DFT results

Within PET-MAD-S 1.6 (machine-learned potential), Mg6ScY (P4/mmm, tetragonal) is found to have a lowest optical phonon frequency at Γ (imaginary shown as negative) of 123.2 cm^-1.

Ga2CuPS2 (I-4m2, tetragonal) was studied in DFT (PBEsol), where its lowest optical phonon frequency at Γ (imaginary shown as negative) equals 76.88 cm^-1.